## hexagonal titanium aluminum nitride Ti$_{2}$AlN (P6$_{3}$/mmc, no. 194), platinum substitutional on nitrogen
RPBE on r2SCAN geometries results
remark: not checked against measurements
solution energy (against bulk Pt and N2): 6.56 eV

## thermal ALD of Ni on Ni(111) from Ni(EtCp)2, then O2, then CH3OH, doses: 10 Pa for 2 s then 100 Pa for 10 s then 100 Pa for 10 s, with 5 s purges
a mean-field microkinetic model on rev-vdW-DF2 (worse than guessing on published processes) results
remark: this model missed its lab check; may miss an oxide, with no Hubbard U; the model has no sink for the precursor's carbon, so any that stays limits growth; saturation is unsure, as dense layers rebuild the surface; the precursor may go on decomposing, so the real window may end far lower; the film may be impure
lowest temperature of the ALD window (scanned from 50 to 400 °C): 175 °C

## amorphous In-Ga-Zn oxide (In:Ga:Zn = 1:3:6), Ga atom (bonded to 4 O at 1.82 to 1.90 Å), defect-free, quenched sample 7
r2SCAN with semicore states results
remark: such values missed their lab check; a learned potential made the glass
quadrupole coupling C_Q of ⁷¹Ga: 19.9 MHz

## 3C-SiC (F$\bar{4}$3m, no. 216), copper substitutional on silicon, 3C polytype, charge -1, spin 1, about C3v symmetry, nucleus: C with 3 Si at 1.82 Å and 1 Cu at 1.99 Å, 1.99 Å from the atom with the most spin
DD-PBE0 on HSE06 geometries results
isotropic ¹³C hyperfine coupling a: -2.49 MHz
axial ¹³C hyperfine coupling b (A∥ = a + 2b): -0.60 MHz
net spin on the atom (in its Voronoi cell): 0.038 electrons

## amorphous phase of In-Ga-Zn-O with 3:2:1 cation stoichiometry, Zn atom (bonded to 4 O at 1.91 to 2.15 Å), defect-free, quenched sample 3
LAK on r2SCAN geometries results
remark: such values missed their lab check; a learned potential made the glass
quadrupole coupling C_Q of ⁶⁷Zn: 30.4 MHz

## amorphous phase of In-Ga-Zn-O with 1:1:4 cation stoichiometry, Zn atom (bonded to 5 O; 2.43 Å from the defect) at interstitial H (charge +1; as a hydroxyl; nearest metals Zn at 2.4 Å, Zn at 2.4 Å, Zn at 2.4 Å, Zn at 2.6 Å and In at 2.7 Å)
LAK on r2SCAN geometries results
remark: such values missed their lab check; a learned potential made the glass; includes a lasting rearrangement of the glass
quadrupole coupling C_Q of ⁶⁷Zn: 22.7 MHz

## amorphous InGaZnO$_{4}$ capped with amorphous SiO$_{2}$, interstitial O (charge -2; 3.6 Å into the amorphous InGaZnO4 from the interface; nearest its centre are O at 0.0 Å, Zn at 2.1 Å and In at 2.1 Å) in a stack
PBEsol on HSE06 geometries results
remark: atoms' shifts narrowly missed their lab check; one small model of the interface; includes a wider rearrangement of the stack
initial-state Zn 2p binding-energy shift caused by the defect (one atom 2.1 Å from the defect's centre): -0.77 eV
initial-state In 3d binding-energy shift caused by the defect (mean over 2 atoms 2.1 Å from the defect's centre): -0.85 eV
initial-state In 3d binding-energy shift caused by the defect (one atom 2.2 Å from the defect's centre): -0.60 eV
initial-state O 1s binding-energy shift caused by the defect (one atom 2.5 Å from the defect's centre): -1.04 eV
initial-state O 1s binding-energy shift caused by the defect (one atom 2.7 Å from the defect's centre): -0.92 eV
initial-state O 1s binding-energy shift caused by the defect (one atom 2.8 Å from the defect's centre, the 4th highest in value of 4 sorts there): -0.97 eV

## extra Cd atom in porous organosilicate glass (SiCOH) with two methyl groups to three Si, mean over cells' lowest sites
r2SCAN+rVV10 on r2SCAN geometries results
remark: not checked against measurements; the glass is a bond-switching model
transition level above valence band (+2/+1): 1.56 eV
transition level above valence band (+1/0): 2.04 eV

## anatase polymorph of TiO$_{2}$ with 1 La and 1 P incorporated substitutionally at Ti sites for every 16 formula units, lowest arrangement found, stress-free, space group P1, the ideal anatase cell's axes a ≤ b
DFT-PBEsol results
remark: not checked against measurements; includes local shifts around the defects
mean polar displacement of Ti along a: 0.004 Å
mean polar displacement of Ti along b: 0.005 Å
mean polar displacement of Ti along c: 0.000 Å

## beta-Ga$_{2}$O$_{3}$ (C2/m, no. 12), interstitial iron atom, charge +3, 5 unpaired electrons
HSE06 (partly with r2SCAN force constants) + T-matrix results
remark: not checked against measurements; the defect's scattering is probably a little low; a charged defect's resonance can depend on the cell's size; leaves out scattering by the defect's spin or reorientation; rough, as a distortion around the defect is nearly unstable
lowest resonant phonon-scattering frequency (sharp or broad, from the scattering phase shifts): 2.0 THz

## near-interface V_S–O defect in an a-Al$_{2}$O$_{3}$/ML MoS$_{2}$ stack, 1.5 Å into the monolayer MoS2 from interface 1
HSE06+D3(BJ) results
remark: one site in one model; shallow levels aren't counted
stable charge across the gap of monolayer MoS2: 0.00 e

## dissociation of adsorbed ZnI into adsorbed Zn and I on Mo(110)
r2SCAN+rVV10//rev-vdW-DF2 results
remark: the same calculation in rev-vdW-DF2 missed its lab check; a bond is so stretched that an adsorbate may be little more than its pieces
activation barrier from the adsorbed reactant: 0.03 eV

## reactant complex of the gas-phase reaction Ru(cymene) + Si(OH)3(Si(OH)3) → Ru(Si(OH)3)2(cymene), triplet; second reactant: a molecular model of an oxygen vacancy, which is an Si-Si bond; surface modeled: silica; cymene: p-cymene
ωB97X-D3(BJ) (ωB97X-V for some structures) results
entropy at 298 K and 1 bar relative to the separated reactants: -202.4 J/(mol K)

## a single Au adatom on Ir(111) under 1.5% of biaxial tension
DFT-PBEsol results
remark: the same calculation in r2SCAN+rVV10 missed its lab check on metal adatoms
adsorption energy from the free atom (negative if bound): -3.423 eV

## C on Si's site near the interface of SiO2 on 4H-SiC(11-20), 0.6 Å into the amorphous SiO2 from interface 2, at a site bonded to 1 C + 3 O
HISS results
remark: one site in one model; involves a charge that breaks a bond of the interface's own; its depth differs with its charge; the same calculation in HSE06 missed its lab check
effective correlation energy U (charge -1): 0.42 eV

## wurtzite GaN (P63mc), F on N's site next to Mg on Ga's site, in its lowest form at each charge
hybrid DFT (HSE06) results
remark: not checked against measurements
relaxation volume (charge +1, Fermi level at the valence band top): 7.3 Å³
relaxation volume (charge +1, Fermi level at the conduction band bottom): 13.4 Å³
slope of the formation energy with tensile biaxial strain in the (001) plane (charge +1, Fermi level at the valence band top): -171 meV/%
slope of the formation energy with tensile strain under uniaxial stress along [100] (charge +1, Fermi level at the valence band top, minimum over orientations): -68 meV/%
slope of the formation energy with tensile strain under uniaxial stress along [100] (charge +1, Fermi level at the valence band top, maximum over orientations): -53 meV/%

## α-cristobalite SiO$_{2}$(101) surface with 4.9 single silanol groups per nm², band of the torsion of OH bonded to Si (one mode per cell) at the reacting site before the step O-Hf(OMe)3* → O-HfH(OMe)2* + H2C=O (earlier: Hf(OMe)4 monomer binds at O-H and loses OMe as MeOH), 1.6 nm² cell
r2SCAN+rVV10 results
remark: such values missed their lab check in r2SCAN+rVV10
harmonic wavenumber: 776 cm-1
harmonic wavenumber with D in place of H: 554 cm-1

## fluorite CaF$_{2}$, complex of an yttrium substitutional on calcium and an oxygen substitutional on fluorine, charge 0, C3v symmetry
HSE06 at r2SCAN's lattice results
bond length O-Y (at the defect): 2.091 Å

## O vacancy near the Al$_{2}$O$_{3}$/Ga-terminated GaAs(001) interface, 0.1 Å into the amorphous Al2O3 from interface 1, the upper cation-terminated (001) face of GaAs against Al2O3
DFT (r2SCAN) results
remark: one site in one model; shallow levels aren't counted; includes a wider rearrangement of the stack; a lower structure may be missing
stable charge across the gap of GaAs: 2 e

## amorphous In-Ga-Zn oxide (In:Ga:Zn = 2:1:3), O atom (bonded to 3 In and 2 Zn; 2.71 Å from the defect) at an O vacancy (charge 0; the missing O was bonded to 1 In and 3 Zn; nearest metals In at 1.4 Å, Zn at 1.9 Å, Zn at 2.0 Å, Zn at 2.2 Å and Zn at 3.2 Å)
HSE06 on r2SCAN geometries results
remark: such values missed their lab check; a learned potential made the glass
quadrupole coupling C_Q of ¹⁷O: -2.27 MHz

## tetragonal iridium oxide IrO$_{2}$ (P4$_{2}$/mnm, no. 136), platinum substitutional on iridium, rich limits set by the pure elements or spontaneous vacancies, ignoring other compounds
RPBE on r2SCAN geometries results
remark: not checked against measurements
solution energy (Ir-rich, Pt from bulk Pt): 1.07 eV
solution energy (O-rich, Pt from bulk Pt): -0.76 eV

## hydroxylated tetragonal SrTiO$_{3}$(001) (SrO termination, reconstructed) with Sr-Sr bridging OH and lattice OH, after replacing 0.8 OH per nm² with F, 1.21 nm² cell
r2SCAN+rVV10 results
mean Bader charge before the modification (surface Sr bonded to 1 F of the added atoms): 1.63 e
mean Bader charge after the modification (surface Sr bonded to 1 F of the added atoms): 1.64 e
mean length of the intact back bonds to O before the modification (surface Sr bonded to 1 F of the added atoms): 2.613 Å
mean length of the intact back bonds to O after the modification (surface Sr bonded to 1 F of the added atoms): 2.612 Å

## HfSiO4 (I41/amd), Be on Hf's site
DFT (r2SCAN) results
distance from the Be atom to its nearest neighbour, O (charge +2): 1.56 Å
displacement of the Be atom from the lattice site (charge +2): 1.09 Å
distance from the Be atom to its nearest neighbour, O (charge -1): 1.56 Å
displacement of the Be atom from the lattice site (charge -1): 1.14 Å
distance from the Be atom to its nearest neighbour, O (charge -2): 1.57 Å
displacement of the Be atom from the lattice site (charge -2): 1.08 Å

## single Hf adatom on the adsorbate-free W-terminated WC(0001) face
transition-state theory on r2SCAN+rVV10 results
remark: this method missed its lab check on barriers
rate per path of hopping in the easiest direction (25 °C): 5.6e+07 s⁻¹
rate per path of hopping in the easiest direction (100 °C): 4.3e+08 s⁻¹
rate per path of hopping in the easiest direction (250 °C): 4.5e+09 s⁻¹
rate per path of hopping in the easiest direction (400 °C): 1.6e+10 s⁻¹